DFT results

DFT (LDA) gives the (11-20) face of TiSi2C3 [P3m1] (6.3 Å slab) (remark: doubtful: it includes the strain energy of another functional's geometry) a surface energy σ of 2.6 J m-2.